DFT results

At the RPBE level, the (001) surface of TiGeSi (space group C2/c) (4.4 Å film) shows a N(E) within ~0.2 eV of EF of 0.701 states/eV per atom.
At the DFT-PBE level, TiNbP2(100) surface (space group Imm2, orthorhombic) (t_film = 6.6 Å) shows a N(E) within ~0.2 eV of EF of 0.994 states/eV per atom.
At the DFT (LDA) level, LiCrRu2(110) surface (space group Fm-3m, cubic) (t_film = 6.2 Å) (remark: doubtful) shows a N(E) within ~0.2 eV of EF of 1.137 states/eV per atom.
According to PW91, β-Sn-type indium antimonide(100) surface (t_film = 14.5 Å) has a N(E) within ~0.2 eV of EF of 0.510 states/eV per atom.
At the DFT-r2SCAN level, CaC2-type lutetium dicarbide(100) surface (t_film = 3.5 Å) shows a N(E) within ~0.2 eV of EF of 0.252 states/eV per atom.
According to DFT-PBEsol, Sc3CoC4(100) surface (space group Immm, orthorhombic) (t_film = 6.8 Å) has a N(E) within ~0.2 eV of EF of 0.751 states/eV per atom.
At the DFT-PBE level, Cu3Au-type MnPt3(111) surface (t_film = 8.9 Å) (remark: doubtful) shows a N(E) within ~0.2 eV of EF of 0.959 states/eV per atom and a degree of spin polarisation around EF of 1.60 %.
At the DFT-PBEsol level, ordered Ta0.5Nb0.5C (space group R-3m, rhombohedral) shows a N(E) within ~0.2 eV of EF of 0.339 states/eV per atom and an average vF of 7.490 10⁵ m/s.
According to DFT-PBEsol, WMoC(11-20) surface (space group P3m1, trigonal) (t_film = 4.5 Å) has a N(E) within ~0.2 eV of EF of 0.929 states/eV per atom.
At the PW91 level, CsCl-type ruthenium monosilicide (space group Pm-3m, cubic) shows a N(E) within ~0.2 eV of EF of 0.127 states/eV per atom.
At the PBE+D3(BJ) level, a two-dimensional (2D) nanosheet of 1T-tantalum disulfide (2-layer) shows a N(E) within ~0.2 eV of EF of 0.488 states/eV per atom.
At the DFT-PBE level, diniobium carbide(11-20) surface (space group P-3m1, trigonal) (t_film = 7.8 Å) shows a N(E) within ~0.2 eV of EF of 0.616 states/eV per atom.
At the DFT-PBE level, a two-dimensional (2D) nanosheet of NbW3S5Se3 (space group Cm, monoclinic) (2-layer) shows a N(E) within ~0.2 eV of EF of 0.362 states/eV per atom.
According to DFT-PBEsol, Ca6AuMg(100) surface (space group C2/m, monoclinic) (t_film = 17.7 Å) has a N(E) within ~0.2 eV of EF of 0.897 states/eV per atom.
According to WC, a (11-20) film of WP (about 10 Å thick) has a N(E) within ~0.2 eV of EF of 0.719 states/eV per atom.
According to DFT-PBEsol, a (110) surface slab of CoTi (thickness ~8 Å, Zr replacing the outermost Ti atoms) has a N(E) within ~0.2 eV of EF of 0.780 states/eV per atom.